F on O's site in amorphous InGaZnO4 of low density (5.24 g/cm³), at an O site originally bonded to Ga at 1.81 Å, Ga at 1.86 Å, Zn at 2.00 Å | HSE06 (relaxed in HSE06) (remark: a learned potential made the glass; not checked against measurements; one site in one model) | reaction energy ΔE for V_O (charge 0) + ½F$_2$ → filled site (charge +1) with E$_F$ at the conduction band minimum (negative if favourable): -4.34 eV | reaction energy ΔE for V_O (charge +2) + ½F$_2$ → filled site (charge +1) with E$_F$ at the conduction band minimum (negative if favourable): -5.64 eV